| compound | symmetry | functional | result |
|---|---|---|---|
| cubic Ti3IrAl2N | #227 | r²SCAN | titanium 3d density of states at the Fermi energy per eV per titanium atom 0.70; iridium 5d density of states at the Fermi energy per eV per iridium atom 0.36; aluminum 3p density of states at the Fermi energy per eV per aluminum atom 0.31; nitrogen 2p density of states at the Fermi energy per eV per nitrogen atom 0.030 |
| monoclinic Y4Ni2SnGe4 | #12 | r²SCAN | yttrium 4d density of states at the Fermi energy per eV per yttrium atom 0.45; nickel 3d density of states at the Fermi energy per eV per nickel atom 0.51; tin 5s density of states at the Fermi energy per eV per tin atom 0.20; tin 5p density of states at the Fermi energy per eV per tin atom 0.17; germanium 4s density of states at the Fermi energy per eV per germanium atom 0.025; germanium 4p density of states at the Fermi energy per eV per germanium atom 0.26 |
| tetragonal SrNiCuSi2 | #119 | r²SCAN | strontium 4d density of states at the Fermi energy per eV per strontium atom 0.48; nickel 3d density of states at the Fermi energy per eV per nickel atom 0.76; copper 3d density of states at the Fermi energy per eV per copper atom 0.16; silicon 3p density of states at the Fermi energy per eV per silicon atom 0.47 |
| orthorhombic Ta2PtAl | #71 | r²SCAN | tantalum 5d density of states at the Fermi energy per eV per tantalum atom 0.67; platinum 5d density of states at the Fermi energy per eV per platinum atom 0.25; aluminum 3p density of states at the Fermi energy per eV per aluminum atom 0.25 |
| rhombohedral Y4Ir2Cu | #166 | r²SCAN | yttrium 4d density of states at the Fermi energy per eV per yttrium atom 0.73; iridium 5d density of states at the Fermi energy per eV per iridium atom 0.19; copper 3d density of states at the Fermi energy per eV per copper atom 0.12 |
| La2Rh5GaB2 | P4/mbm | r²SCAN | lanthanum 5d density of states at the Fermi energy per eV per lanthanum atom 0.18; lanthanum 4f density of states at the Fermi energy per eV per lanthanum atom 0.025; rhodium 4d density of states at the Fermi energy per eV per rhodium atom 0.39; gallium 4s density of states at the Fermi energy per eV per gallium atom 0.043; gallium 4p density of states at the Fermi energy per eV per gallium atom 0.36; boron 2p density of states at the Fermi energy per eV per boron atom 0.18 |
| Mn3Fe5 | Cmmm | r²SCAN | manganese 3d density of states at the Fermi energy per eV per manganese atom 0.45; iron 3d density of states at the Fermi energy per eV per iron atom 0.59 |
| tetragonal HfTi2Pd9 | #123 | r²SCAN | hafnium 5d density of states at the Fermi energy per eV per hafnium atom 0.14; titanium 3d density of states at the Fermi energy per eV per titanium atom 1.17; palladium 4d density of states at the Fermi energy per eV per palladium atom 0.058 |
| tetragonal ScRu4Sn3 | #139 | r²SCAN | scandium 3d density of states at the Fermi energy per eV per scandium atom 0.16; ruthenium 4d density of states at the Fermi energy per eV per ruthenium atom 0.24; tin 5s density of states at the Fermi energy per eV per tin atom 0.009; tin 5p density of states at the Fermi energy per eV per tin atom 0.066 |
| SrIr2Sb2 | P21/m | r²SCAN | strontium 4d density of states at the Fermi energy per eV per strontium atom 0.33; iridium 5d density of states at the Fermi energy per eV per iridium atom 0.61; antimony 5s density of states at the Fermi energy per eV per antimony atom 0.034; antimony 5p density of states at the Fermi energy per eV per antimony atom 0.32 |
| hexagonal Zr4GaSnN2 | #187 | r²SCAN | zirconium 4d density of states at the Fermi energy per eV per zirconium atom 0.62; gallium 4s density of states at the Fermi energy per eV per gallium atom 0.021; gallium 4p density of states at the Fermi energy per eV per gallium atom 0.25; tin 5s density of states at the Fermi energy per eV per tin atom 0.037; tin 5p density of states at the Fermi energy per eV per tin atom 0.22; nitrogen 2p density of states at the Fermi energy per eV per nitrogen atom 0.073 |
| hexagonal Hf3NiRhPdAl3 | #174 | r²SCAN | hafnium 5d density of states at the Fermi energy per eV per hafnium atom 0.42; nickel 3d density of states at the Fermi energy per eV per nickel atom 0.21; rhodium 4d density of states at the Fermi energy per eV per rhodium atom 0.24; palladium 4d density of states at the Fermi energy per eV per palladium atom 0.12; aluminum 3p density of states at the Fermi energy per eV per aluminum atom 0.18 |